DFT results

When a neutral La vacancy in LaP5 in P21/m (site 2e at 0.12 0.25 0.47, La-rich) is calculated with r2SCAN, the E_f (unrelaxed) is 6.33 eV.

We ran r2SCAN on a V_Ag^× center in BaAgSeF in P4/nmm (Ag-rich) and found that its E_f (unrelaxed) is 1.02 eV.

We ran r²SCAN+rVV10 on a V_Te^× center in HgBeTe2 in I-42d (Te-rich) (remark: ends as Hg on Te's site beside a vacancy of Hg) and found that its E_f (unrelaxed) is 3.98 eV and its change in total magnetization is 0.0 μB.

When a V_O^× center in MgZnO2 in P3m1 (under O-rich growth conditions, 1a site at x = 0, y = 0, z = 0.61) is calculated with r2SCAN, the E_f (unrelaxed) is 4.96 eV and the change in total magnetization is 0.0 μB.

When a V_O^× center in MgGeO3 ilmenite (O-rich) is calculated with r2SCAN, the E_f (unrelaxed) is 5.91 eV and the change in total magnetization is 0.0 μB.

We ran r2SCAN on a neutral Ru vacancy in B2 TiRu in Pm-3m (Ru-rich) and found that its E_f (unrelaxed) is 3.15 eV and its change in total magnetization is 0.0 μB.

When a V_S^× center in Bi2Cu2O2SeS in P4mm (S-rich) is calculated with r2SCAN, the E_f (unrelaxed) is 3.03 eV and the change in total magnetization is 0.0 μB.

When a neutral Y vacancy in Y2B3C2 in Cmmm (Y-rich) is calculated with r2SCAN, the E_f (unrelaxed) is 4.78 eV.